Simulation summary

With PBEsol+DMFT, we obtain for Ge2 Ru2 Sc1 (I4/mmm, tetragonal) a largest long-lived d-shell local moment in the paramagnetic state of 0.055 μB and a largest instantaneous d-shell magnetic moment of 1.444 μB.
With PBEsol+DMFT, we obtain for neutral antisite Fe on the Zr sublattice (Fe(Zr)) in Fe3 Ni1 Zr2 (R3̄m, rhombohedral) (periodic cell with 24 atoms) (remark: not the ground state) a largest long-lived d-shell local moment in the paramagnetic state of 2.150 μB and a largest instantaneous d-shell magnetic moment of 2.505 μB.
With PBEsol+DMFT, we obtain for Ga2 Pd1 Ru1 (Cmmm, orthorhombic) a largest long-lived d-shell local moment in the paramagnetic state of 0.021 μB, a largest instantaneous d-shell magnetic moment of 1.431 μB and a m*/m_band of 1.065.
Calculations on the (100) face of Co1 Cu2 O2 S2 Sr2 (I4/mmm, tetragonal) (5.7 Å thick film) with PBEsol+DMFT yield a largest long-lived d-shell local moment in the paramagnetic state of 2.690 μB and a largest instantaneous d-shell magnetic moment of 2.748 μB.
With PBEsol+DMFT, we obtain for the (110) face of Ga1 Mg1 Ru1 (I4mm, tetragonal) (6.7 Å thick film) a largest long-lived d-shell local moment in the paramagnetic state of 0.143 μB, a largest instantaneous d-shell magnetic moment of 1.431 μB and a m*/m_band of 1.186.
Calculations on a neutral Ir-on-Rh antisite in Y2IrRh (P4/mmm) (32-atom cell) with PBEsol+DMFT yield a largest long-lived d-shell local moment in the paramagnetic state of 0.091 μB and a largest instantaneous d-shell magnetic moment of 1.183 μB.
Calculations on a neutral vacancy on the Se sublattice (V(Se)) (next to 3 Ca, 1 Mn and 2 Sn) in Ca2 Mn1 Se4 Sn1 (P2/m, monoclinic) (periodic cell with 32 atoms) with PBEsol+DMFT yield a largest long-lived d-shell local moment in the paramagnetic state of 4.882 μB and a largest instantaneous d-shell magnetic moment of 4.894 μB.
Calculations on the (100) surface of MnFeSn4 (I422) (6.5 Å film) with PBEsol+DMFT yield a largest long-lived d-shell local moment in the paramagnetic state of 3.335 μB and a largest instantaneous d-shell magnetic moment of 3.504 μB.
With PBEsol+DMFT, we obtain for Cu2 Ge1 Pd1 Se4 (I4̄2m, tetragonal) a largest long-lived d-shell local moment in the paramagnetic state of 0.180 μB and a largest instantaneous d-shell magnetic moment of 0.852 μB.
With PBEsol+DMFT, we obtain for CrAsTe (Pca21) a largest long-lived d-shell local moment in the paramagnetic state of 3.367 μB and a largest instantaneous d-shell magnetic moment of 3.575 μB.
With PBEsol+DMFT, we obtain for the (101) face of Ga1 Rh1 Sr1 (P4/nmm, tetragonal) (3.7 Å thick film) a largest long-lived d-shell local moment in the paramagnetic state of 0.017 μB, a largest instantaneous d-shell magnetic moment of 1.058 μB and a m*/m_band of 1.039.
With PBEsol+DMFT, we obtain for Cl substituting for C in YMnC2 (P63/mmc) (1 in 16) a largest long-lived d-shell local moment in the paramagnetic state of 2.517 μB and a largest instantaneous d-shell magnetic moment of 2.951 μB.
Calculations on Cu substituting for Zn in Ca3ZnMnO6 (R-3c) (1 in 4) with PBEsol+DMFT (remark: not the ground state) yield a largest long-lived d-shell local moment in the paramagnetic state of 2.944 μB and a largest instantaneous d-shell magnetic moment of 3.146 μB.
With PBEsol+DMFT, we obtain for the (101̄0) face of Ga2 Mg6 Mn1 (P6̄2m, hexagonal) (6.9 Å thick film) (remark: not the ground state) a largest long-lived d-shell local moment in the paramagnetic state of 3.483 μB and a largest instantaneous d-shell magnetic moment of 3.582 μB.
With PBEsol+DMFT, we obtain for neutral antisite Ag on the Ni sublattice (Ag(Ni)) (next to 6 Te) in Ag1 Ni2 Te3 (P3̄m1, trigonal) (periodic cell with 36 atoms) a largest long-lived d-shell local moment in the paramagnetic state of 0.021 μB and a largest instantaneous d-shell magnetic moment of 0.994 μB.
With PBEsol+DMFT, we obtain for the (0001) surface of Ru4Co (R-3m) (10.6 Å film) a largest long-lived d-shell local moment in the paramagnetic state of 0.525 μB, a largest instantaneous d-shell magnetic moment of 1.607 μB and a m*/m_band of 1.418.
Calculations on Mn substituting for Ru (Mn(Ru)) in Ag1 O4 Ru1 (C2/c, monoclinic) (substituted fraction x = 1/4) with PBEsol+DMFT yield a largest long-lived d-shell local moment in the paramagnetic state of 0.242 μB and a largest instantaneous d-shell magnetic moment of 1.811 μB.
With PBEsol+DMFT, we obtain for a (0001) thin film of Co (thickness ≈ 10 Å, Ir substituted for the outermost Co) a largest long-lived d-shell local moment in the paramagnetic state of 0.671 μB, a largest instantaneous d-shell magnetic moment of 1.613 μB and a m*/m_band of 1.821.
Calculations on Ca1 Ir1 Rh3 Sr1 (R3m, rhombohedral) with PBEsol+DMFT yield a largest long-lived d-shell local moment in the paramagnetic state of 0.120 μB, a largest instantaneous d-shell magnetic moment of 1.171 μB and a m*/m_band of 1.161.
With PBEsol+DMFT, we obtain for the (100) face of Mn1 Ni2 Zn1 (I4/mmm, tetragonal) (3.7 Å thick film) a largest long-lived d-shell local moment in the paramagnetic state of 3.812 μB and a largest instantaneous d-shell magnetic moment of 3.901 μB.
With PBEsol+DMFT, we obtain for neutral antisite Mn on the Ga sublattice (Mn(Ga)) in Ga1 Mn1 Ni1 Ru1 (F4̄3m, cubic) (periodic cell with 32 atoms) a largest long-lived d-shell local moment in the paramagnetic state of 3.629 μB and a largest instantaneous d-shell magnetic moment of 3.791 μB.
Calculations on Ni substituting for Fe (Ni(Fe)) in Fe2 Mn1 N1 Zn1 (P4/mmm, tetragonal) (substituted fraction x = 1/12) with PBEsol+DMFT yield a largest long-lived d-shell local moment in the paramagnetic state of 1.958 μB and a largest instantaneous d-shell magnetic moment of 2.629 μB.
Calculations on neutral antisite Co on the Cr sublattice (Co(Cr)) in As1 Co5 Cr1 (P4/mmm, tetragonal) (periodic cell with 28 atoms) with PBEsol+DMFT yield a largest long-lived d-shell local moment in the paramagnetic state of 0.960 μB and a largest instantaneous d-shell magnetic moment of 2.130 μB.
Calculations on Re substituting for Si in Ni3Si (Pm-3m) (25% Re) with PBEsol+DMFT yield a largest long-lived d-shell local moment in the paramagnetic state of 0.052 μB and a largest instantaneous d-shell magnetic moment of 1.013 μB.